{"compound": "stishovite (silicon dioxide)", "space_group": "P4₂/mnm", "method": "PW91", "remark": "doubtful: it includes the strain energy of another functional's geometry", "formation energy [eV atom⁻¹]": -2.59, "expt.": "formation enthalpy = -874.4 kJ/mol (stishovite, 298 K)"}
{"compound": "PtTe", "space_group": "R3̄m", "system": "P(Te), doped at 1 in 14, biaxially strained by +1% in the (0001) plane", "method": "PW91", "density of states N(E) averaged over approximately E_F ± 0.4 eV [states/eV per atom]": 0.455}
{"compound": "K₂WBr₂Cl₄", "space_group": "I4/mmm", "method": "GGA-PBE", "remark": "doubtful: the cell and its end members may not have kept one structure", "ΔH_mix relative to K₂WCl₆ (Fm3̄m) and K₂WBr₆ (Fm3̄m) [meV/atom]": 1.646}
{"compound": "MgCd₃O₄", "space_group": "Pm", "method": "GGA-PBEsol", "formation energy [eV atom⁻¹]": -1.42}